First-principles data

optB86b-vdW gives the (11-20) surface of RuRh2 (P-3m1) (5.3 Å film) (remark: doubtful: it includes the strain energy of another functional's geometry) a surface energy of 3.09 J/m2.

DFT (PBEsol) predicts that the PdSn (11-20) surface (P6₃/mmc, No. 194) (film thickness 8.1 Å) has a surface energy of 1.19 J/m2.

BEEF-vdW predicts that the IO₂PbSb (100) surface (Cmcm, No. 63) (film thickness 11.5 Å) (remark: doubtful: it includes the strain energy of another functional's geometry) has a surface energy of 0.45 J/m2.

r2SCAN+SOC predicts that the In₅Pt (100) surface (I4/mcm, No. 140) (film thickness 10.5 Å) (remark: doubtful: it includes the strain energy of another functional's geometry) has a surface energy of 0.59 J/m2.

PET-OMat-S (machine-learned potential) gives the CaRb₂S₄Zn₂ (010) surface (C2/m, No. 12) (film thickness 7.9 Å) a surface energy of 0.48 J/m2.

MEAM (force field) gives the Fe₂MnNi₃ (100) surface (C2/m, No. 12) (film thickness 11.1 Å) a surface energy of 2.08 J/m2.

DFT-LDA predicts that the PdSr₂ (101) surface (I4/mcm, No. 140) (film thickness 12.7 Å) (remark: doubtful: it includes the strain energy of another functional's geometry) has a surface energy of 0.56 J/m2.

DFT (r2SCAN) gives the CaN₂Sn (11-20) surface (R-3m, No. 166) (film thickness 13.2 Å) a surface energy of 1.82 J/m2.

DFT (PBEsol) predicts that the AlMoTiW (110) surface (F-43m, No. 216) (film thickness 4.4 Å) has a surface energy of 2.33 J/m2.

DFT (PBEsol) predicts that the ordered GaP₀.₆Sb₀.₄ (100) surface (Imm2, No. 44) (film thickness 8.1 Å) has a surface energy of 0.65 J/m2.

HSEsol predicts that the (100) surface of Ba3SiCl2 (Immm) (11.7 Å film) (remark: doubtful: it includes the strain energy of another functional's geometry) has a surface energy of 0.58 J/m2.

SG4 predicts that the As₃Ga₄InSb₂ (11-20) surface (R3m, No. 160) (film thickness 4.2 Å) (remark: doubtful: it includes the strain energy of another functional's geometry) has a surface energy of 0.45 J/m2.

r2SCAN+rVV10 predicts that the (10-11) surface of NaMnCl3 (R-3) (16.2 Å film) (remark: doubtful: it includes the strain energy of another functional's geometry) has a surface energy of 0.39 J/m2.

mBEEF predicts that the Gd2S3-type O₃Sc₂ (100) surface (Pnma, No. 62) (film thickness 11.2 Å) (remark: doubtful: it includes the strain energy of another functional's geometry) has a surface energy of 0.65 J/m2.

MACE-MPA-0 (machine-learned potential) predicts that the Cu₂NiO₃ (010) surface (Pmmn, No. 59) (film thickness 14.0 Å) (remark: not the ground state) has a surface energy of 1.12 J/m2.

r2SCAN+rVV10 gives the (10-10) surface of Y3IrNi2Al3 (P-62m) (6.0 Å film) a surface energy of 1.70 J/m2.